r²SCAN gives a neutral vacant O site (Va_O) in Ta₂Ga₂PbSr₃O₁₂ in R3̄, rhombohedral (O-rich) a formation enthalpy of 5.7 eV.

r2SCAN+rVV10 gives a neutral vacant Te site (Va_Te) in CdMgSr₃Sb₂Te₂ in P2/m, monoclinic (Te-rich) a formation enthalpy of 4.7 eV.

r²SCAN gives a neutral Na vacancy in Na3Li4SrAg2Mg2Te8 in Pm (Na-rich) a formation enthalpy of 2.0 eV.

r²SCAN predicts that a neutral vacant N site (Va_N) in Ta₂Hf₇C₄N₅ in Fm3̄m, cubic (N-rich) has a formation enthalpy of 1.8 eV.

r²SCAN predicts that a neutral vacant O site (Va_O) in GaAsO₄ in Pna2₁, orthorhombic (O-rich) has a formation enthalpy of 2.7 eV.

r2SCAN+rVV10 predicts that a neutral Ag vacancy in Ag2S3 in Fdd2 (Ag-rich) has a formation enthalpy of -0.2 eV.

r2SCAN+rVV10 gives a neutral vacant Te site (Va_Te) in AgSr₄LiAs₂Te₂ in Pmmn, orthorhombic (Te-rich) a formation enthalpy of 4.4 eV.

r²SCAN predicts that a neutral O vacancy in PaVO5 in Pbcm (O-rich) has a formation enthalpy of 2.0 eV.